Calculated properties

InGaZnO4 in the amorphous state, Zn atom (neighbours O at 1.91, 1.96 and 2.02 Å; H at 1.76 Å; nearest metal Ga at 2.93 Å; 1.76 Å from the defect) at an O vacancy holding one H (charge +1; as H on metal; the missing O was bonded to 2 In, 1 Ga and 1 Zn; nearest metals In at 2.0 Å, Zn at 2.1 Å, Ga at 2.2 Å, In at 2.8 Å and Zn at 3.2 Å) by r2SCAN (remark: not checked against measurements; a learned potential made the glass; without the cell's charged background, about 0.2 eV higher per unit of positive charge; with the core hole its sign may differ) → Zn 1s XPS binding energy shift (initial-state approximation) referenced to the mean of all Zn sites in the defect-free film 0.83 eV, defect-induced initial-state shift in the Zn 1s binding energy of the same atom 0.73 eV